First-principles data

1. Yb3GdCu8 in P-4m2: r2SCAN meta-GGA average volume per atom 16 Å³/atom
2. (001)-oriented CaTcF₆ surface in Fm-3m, 8.3 Å thick: r2SCAN meta-GGA DOS within ~0.2 eV of E_F 1.908 states/eV per atom